[r²SCAN+rVV10] Ho4MgS7 (C2/m) (remark: 4f moments left out): magnetic moment = 0.00 μB per atom
[r²SCAN] Y2ZrO5 (P21/c), temperature: 300: lattice thermal conductivity along c at 300 K by the Boltzmann equation in r2SCAN = 1.57 W/(m K)
[r²SCAN] WTl₂O₄ (P3̄m1, #164): electronic permittivity by r2SCAN = 4.17
[r²SCAN] Zn₂BO₄H (P2₁, #4): volume = 11.8 Å³ per atom